DFT results

Crystal & Space group & Method & Result & experiment \\
\hline
hexagonal CsCdCl3 & P63/mmc & r²SCAN+rVV10 & ρ 4.04 g cm⁻³; E_hull (compound itself excluded from the hull) -13 meV per atom; cohesive energy E_c 3.07 eV per atom & density = 3.96 g/cm³ (single crystal, measured density) \\
Pr2ScNbO7 & Imma & r2SCAN & ρ 5.91 g cm⁻³; E_hull (compound itself excluded from the hull) 31 meV per atom & - \\
RuIr2Zn9 & P63/mmc & r2SCAN & ρ 10.98 g cm⁻³; E_hull (compound itself excluded from the hull) 31 meV per atom; cohesive energy E_c 3.03 eV per atom; DOS at E_F 0.41 per eV per atom & - \\
In15CdAg16Se16S15I & P1 & HSEsol & ρ 5.48 g cm⁻³; E_hull (compound itself excluded from the hull) 17 meV per atom & - \\
Sn5MgSi4Se12 & P312 & r²SCAN+rVV10 & ρ 4.70 g cm⁻³; E_hull (compound itself excluded from the hull) 69 meV per atom; cohesive energy E_c 3.70 eV per atom & - \\
Nb6Lu3C8 & P-31m & r2SCAN & ρ 8.98 g cm⁻³; E_hull (compound itself excluded from the hull) 63 meV per atom; cohesive energy E_c 7.24 eV per atom; DOS at E_F 0.40 per eV per atom & - \\
indium monoantimonide-I & - & r²SCAN+rVV10 & ρ 5.67 g cm⁻³; cohesive energy E_c 2.92 eV per atom & density = 5.7751 g/cm³ (zincblende, 300 K), cohesive energy = 128 kcal/mol (zincblende) \\
Al5CuV2 & P4/mmm & r2SCAN & ρ 4.36 g cm⁻³; E_hull (compound itself excluded from the hull) 100 meV per atom; cohesive energy E_c 4.12 eV per atom; DOS at E_F 0.47 per eV per atom & - \\
Hf3ScN4Te2 & P-3m1 & r2SCAN & ρ 8.92 g cm⁻³; cohesive energy E_c 6.32 eV per atom; DOS at E_F 0.12 per eV per atom & - \\
Zr5C3N2 & R-3m & r2SCAN & ρ 6.81 g cm⁻³; E_hull (compound itself excluded from the hull) 8 meV per atom; cohesive energy E_c 7.51 eV per atom; DOS at E_F 0.21 per eV per atom & - \\
Ni2CuAl & P4/mmm & r2SCAN & ρ 7.70 g cm⁻³; E_hull (compound itself excluded from the hull) -1 meV per atom; cohesive energy E_c 4.59 eV per atom; DOS at E_F 0.23 per eV per atom & - \\
Zr2NpC2N & P4/nmm & PBEsol & ρ 9.69 g cm⁻³; E_hull (compound itself excluded from the hull) 92 meV per atom; DOS at E_F 0.73 per eV per atom & - \\
Ni7CuSi4 & Pm & r2SCAN & ρ 7.54 g cm⁻³; E_hull (compound itself excluded from the hull) 11 meV per atom; cohesive energy E_c 5.06 eV per atom; DOS at E_F 0.41 per eV per atom & - \\
CsSbSe2 & P21/c & r2SCAN & ρ 4.64 g cm⁻³; E_hull (compound itself excluded from the hull) -18 meV per atom; cohesive energy E_c 2.92 eV per atom & density = 4.92 g/cm³ (direct density measurement) \\
Sc8BaC4 & P2_1/m & r2SCAN & ρ 3.14 g cm⁻³; cohesive energy E_c 5.46 eV per atom; DOS at E_F 0.501 per eV per atom & - \\
YGeSb2 & Cmcm & r2SCAN & ρ 6.14 g cm⁻³; cohesive energy E_c 3.75 eV per atom; DOS at E_F 0.268 per eV per atom & - \\
GaAl3N4 & Cm & r²SCAN+rVV10 & ρ 4.04 g cm⁻³; E_hull (compound itself excluded from the hull) 5 meV per atom; cohesive energy E_c 5.61 eV per atom & - \\
GaSc2N & P6_3/mmc & r2SCAN & ρ 4.58 g cm⁻³; E_hull (compound itself excluded from the hull) 89 meV per atom; cohesive energy E_c 5.26 eV per atom; DOS at E_F 0.52 per eV per atom & - \\
Ag2Y5Sb2 & Cmce & r²SCAN+rVV10 & ρ 6.16 g cm⁻³; E_hull (compound itself excluded from the hull) 70 meV per atom; cohesive energy E_c 4.46 eV per atom; DOS at E_F 0.58 per eV per atom & - \\
(VO)2P2O7 & Pbcn & r²SCAN+U & ρ 3.43 g cm⁻³; E_hull (compound itself excluded from the hull) 7 meV per atom & - \\
ErCo3Si2 & Imma & r2SCAN & ρ 8.46 g cm⁻³; E_hull (compound itself excluded from the hull) 15 meV per atom; DOS at E_F 0.28 per eV per atom & - \\
Os4Ta3Li & P4/mmm & r2SCAN & ρ 17.91 g cm⁻³; E_hull (compound itself excluded from the hull) 20 meV per atom; cohesive energy E_c 7.62 eV per atom; DOS at E_F 0.14 per eV per atom & - \\
ordered K0.75Li0.25MgTeCl & P-43m & r²SCAN+rVV10 & ρ 2.96 g cm⁻³; E_hull (compound itself excluded from the hull) 43 meV per atom; cohesive energy E_c 3.27 eV per atom & - \\
Cu2AcSi2 & I4/mmm & r2SCAN & ρ 7.51 g cm⁻³; E_hull (compound itself excluded from the hull) -28 meV per atom; cohesive energy E_c 4.65 eV per atom; DOS at E_F 0.29 per eV per atom & - \\
Nb2Ta2Si2C3 & P6_3/mmc & r2SCAN & ρ 8.93 g cm⁻³; E_hull (compound itself excluded from the hull) 136 meV per atom; cohesive energy E_c 7.28 eV per atom; DOS at E_F 0.40 per eV per atom & - \\
ZnSBr2 & R3m & r2SCAN & ρ 3.30 g cm⁻³; E_hull (compound itself excluded from the hull) 41 meV per atom; cohesive energy E_c 2.50 eV per atom & - \\
InCsO2 & I-42d & r2SCAN & ρ 5.52 g cm⁻³; E_hull (compound itself excluded from the hull) 2 meV per atom; cohesive energy E_c 3.86 eV per atom & - \\
cubic dysprosium sesquioxide & - & r2SCAN & ρ 8.33 g cm⁻³; E_hull (compound itself excluded from the hull) -614 meV per atom & density = 8300 kg/m³ \\
Cu2SiSe3 & Cc & r2SCAN & ρ 5.25 g cm⁻³; E_hull (compound itself excluded from the hull) 18 meV per atom; cohesive energy E_c 3.70 eV per atom & density = 5.15 g/cm³ (β, monoclinic) \\
MgS2O3 & Pnma & r2SCAN & ρ 2.63 g cm⁻³; E_hull (compound itself excluded from the hull) 187 meV per atom; cohesive energy E_c 4.25 eV per atom & - \\
cesium metatitanate & Cmcm & r²SCAN+rVV10 & ρ 4.38 g cm⁻³; E_hull (compound itself excluded from the hull) 23 meV per atom; cohesive energy E_c 5.16 eV per atom & - \\
SnMnLi2O4 & P4_122 & r²SCAN+U & ρ 5.02 g cm⁻³; E_hull (compound itself excluded from the hull) 28 meV per atom & - \\